Task: estimate the HSE06 result for Ba$_{2}$Na$_{3}$O$_{6}$U (C2/m).
Answer: highest U on-site moment magnitude within atom-centered spheres 0.88 Bohr magnetons

Task: estimate the r2SCAN result for LaFe6Sn6 (P6/mmm).
Answer: theoretical E$_{gap}$ 0.0 eV

Task: estimate the r2SCAN+rVV10 result for HfK$_{3}$Np$_{2}$S$_{6}$ (C2/m).
Answer: number of 3p electrons per potassium atom in filled states 6.0, K 3p-band center vs. E$_{F}$ (occupied states) -15.50 eV, number of 6d electrons per neptunium atom in filled states 2.1, number of 5f electrons per neptunium atom in filled states 4.1, Np 5f-band center vs. E$_{F}$ (occupied states) -1.55 eV and number of 5d electrons per hafnium atom in filled states 2.7

Q: What does r2SCAN give for NiCu2 (C2/m)?
A: The average Bader volume of Ni is 11.2 Å3 and the average Bader volume of Cu is 11.0 Å3.

Task: estimate the r2SCAN+U result for Tl$_{2}$Co(H$_{2}$P$_{2}$O$_{7}$)$_{2}$·2H$_{2}$O (P$\bar{1}$).
Answer: magnetic moment per atom 0.1 μ_B/atom

Q: What does r2SCAN+rVV10 give for CeCoCsSe$_{3}$ (Cmcm)?
A: The mean Bader effective charge Q$_{B}$ of Cs is 0.81 e, the mean Bader effective charge Q$_{B}$ of Ce is 1.80 e, the mean Bader effective charge Q$_{B}$ of Co is 0.67 e and the mean Bader effective charge Q$_{B}$ of Se is -1.09 e.

Q: What does r2SCAN+rVV10 give for C$_{6}$H$_{4}$HgN$_{4}$S$_{2}$ (C2/c)?
A: The electric field gradient V$_{zz}$ at S is 19.8 ×10²¹ V/m², the electric field gradient asymmetry η at the sulfur nucleus is 0.70, the magnitude of the S quadrupole coupling constant is 33.3 MHz and the highest pure quadrupole resonance frequency of sulfur is 17.9 MHz.

Task: estimate the r2SCAN result for GaIn$_{3}$La$_{2}$ (Pmm2).
Answer: average interband ε₂ between 800 and 2500 nm 19